At the DFT (PBE) level, a N dopant on an O site (N_O) (site 4 of 4) in La-123 (Ba2LaCu3O7) (substitution level 1/14) shows a ΔE_sub of 4.22 eV.
According to DFT (PBE), a sheet of Sc6Se3Te4S2 (remark: doubtful) has an IP of 5.76 eV.